DFT results

When the (110) face of ScPd6Ga2 (C2/m) (7.7 Å film) is calculated with PBEsol, the DOS near EF (about ±0.2 eV) is 0.525 states/eV per atom.
We ran rVV10 on SnSbTe3 (P-1) and found that its DOS near EF (about ±0.4 eV) is 0.494 states/eV per atom.
We ran r²SCAN+rVV10 on a neutral Mo antisite on the Te site (MoTe) in ordered MoS0.5SeTe0.5 (R3m) (24-atom cell) and found that its net spin magnetisation per cell is 2 μ_B and its largest on-site spin moment is 1.658 μ_B.
We ran v2-sregTM on a (101) film of Ta2Al (about 10 Å thick, with Co for the outermost Al) and found that its calculated bandgap energy is 0.00 eV.
We ran r²SCAN+D3(BJ) on a sheet of InSbTe3 (Pnma) (4 layers) and found that its cleaving energy is 0.22 J m⁻².
When the (110) face of Co4NiAl5 (P4/mmm) (6.0 Å film) is calculated with HSE06, the work function φ is 4.79 eV.
We ran LDA on a neutral P vacancy (site 3 of 4) in InAl2BP4 (Cm) (32-atom cell) (remark: doubtful) and found that its net spin magnetisation per cell is 0.001 μ_B and its largest on-site spin moment is 0.000 μ_B.
We ran r²SCAN on Ga6AlSb7 (Cm) and found that its unit-cell edge length a is 7.517 angstrom, its length of lattice vector b is 4.339 angstrom and its c is 24.93 angstrom.
When a Mg substitutional on Ni (MgNi) in Cu2NiAsS4 (I-42m) (1 in 4) is calculated with r²SCAN, the energy of substitution is -2.15 eV.
We ran HSE06 on an Al substitutional on Cd (AlCd) (site 6 of 7) in ordered Mg0.125Cd0.875S0.125Se0.875 (P3m1) (1 in 21) (remark: doubtful: it includes the strain energy of another functional's geometry) and found that its energy of substitution is 0.55 eV.
We ran r²SCAN+D3(BJ)-ATM on the (001) face of monoclinic RhBi2 (6.2 Å film) and found that its work function φ is 3.86 eV.
When a Cd substitutional on Al (CdAl) (site 2 of 7) in MoAl4 (P1) (1 in 24) is calculated with optB88-vdW (remark: doubtful: it includes the strain energy of another functional's geometry), the energy of substitution is 1.58 eV.
When ordered LaAl0.25Ga0.75 (C2/m) is calculated with PET-OMAD-S (machine-learned potential), the atomic volume is 24.4 A^3/atom.
We ran HSE06 on the (110) face of Au3Sn2Sb2 (C2/m) (12.1 Å film) and found that its DOS near EF (about ±0.2 eV) is 0.364 states/eV per atom.
We ran LDA on Cd2MgZnSTe3 (Cm) (remark: doubtful: it includes the strain energy of another functional's geometry) and found that its enthalpy of mixing ΔH_mix from the P3m1 end members Cd2Zn2STe3 and Cd2Mg2STe3 is 4.187 meV per atom.
When a neutral Sc antisite on the Mg site (ScMg) in MgScPt (Pnma) (24-atom cell) is calculated with HISS, the DOS near EF (about ±0.4 eV) is 0.486 states/eV per atom.